Computed values

BeCN$_2$ [I$\bar{4}$2d, No. 122], biaxially strained by +1.5% in the (001) plane, cell otherwise fixed | mBEEF | directionally averaged hole effective mass (harmonic mean): 1.871 m₀ | ΔE vs. the undeformed cell: 1.464 meV per atom | average in-plane stress (σ$_{xx}$ + σ$_{yy}$)/2 (tensile > 0): 2.561 GPa
LaNi$_4$Sb$_2$ (lanthanum nickel antimonide) [R$\bar{3}$m, No. 166] | PBEsol+DMFT | max. long-lived d moment (PM state): 0.106 μB | largest unscreened (instantaneous) d-shell local moment: 0.979 μB | quasiparticle mass enhancement 1/Z: 1.449
GaBPAs [R3m, No. 160], -1.2% biaxial strain parallel to (0001) | HSE06 hybrid DFT | calculated lowest direct band-gap energy E$_{dir}$: 2.191 eV | ΔE vs. the undeformed cell: 3.919 meV per atom | average in-plane stress (σ$_{xx}$ + σ$_{yy}$)/2 (tensile > 0): -3.083 GPa
Sr2RhAl [R3m] | MACE-MPA-0 (machine-learned potential) | mean atomic volume: 33.2 Å³ per atom
C$_2$N$_4$O$_4$S$_3$ [C2/c, No. 15], under 1.5 GPa | rVV10 (remark: without LO-TO splitting) | maximum zone-center phonon frequency (no LO-TO splitting): 1458 cm^-1
Ag-Cu-Al compound Ag$_3$Cu$_3$Al [R3m, No. 160] | vdW-DF2 | DOS near E$_F$ (about ±0.2 eV): 0.266 states/eV per atom
C$_6$N$_{12}$O$_{16}$ [P2$_1$/c, No. 14], under 1 GPa | r2SCAN+D3(BJ)-ATM | calculated bandgap energy: 2.93 eV
NaHTe [P4/nmm] | DFT-LDA | mean atomic volume: 23.4 Å³ per atom
XeBr$_2$ [I4/mmm, No. 139] | r2SCANh | calculated bandgap energy: 3.18 eV
Pd-Au-Al compound Pd$_3$Au$_2$Al [Cmmm, No. 65], -1% biaxial strain parallel to (001) | r2SCAN meta-GGA | mean atomic volume: 15.5 Å³ per atom
U-Ta compound U$_2$Ta [P6/mmm, No. 191] | HSE06 hybrid DFT | DOS near E$_F$ (about ±0.2 eV): 0.961 states/eV per atom | average Fermi velocity: 3.388 10⁵ m/s
SrAg6As2 [P4/mmm], at 12 GPa | r2SCAN meta-GGA | DOS near E$_F$ (about ±0.2 eV): 0.324 states/eV per atom